We ran r2SCAN shifted to the HSE06 gap on HfRbCs2OF5 in No. 107 and found that its refractive index at 589 nm (across c) is 1.54 and its refractive index at 589 nm (along c) is 1.60.

We ran r2SCAN shifted to the HSE06 gap on Hg2P2O7·2H2O in No. 2 and found that its refractive index at 589 nm (at 34° from a) is 1.74, its refractive index at 589 nm (at 51° from b) is 1.76 and its refractive index at 589 nm (nearly perpendicular to the ab plane) is 1.79.